First-principles data

| Formula | Space group | Functional | Net magnetic moment [μB/atom] |
|---|---|---|---|
| pyrite-type PtP2 | Pa-3 | HSE06+D3 | 0.0 |
| spinel CuInSnS4 | Imma, No. 74 | r²SCAN+rVV10 | 0.0 |